DFT results

At the PBEsol level, CuO in P42/mmc shows an electronic density of states near the Fermi level (within about 0.4 eV) of 0.568 states/eV per atom.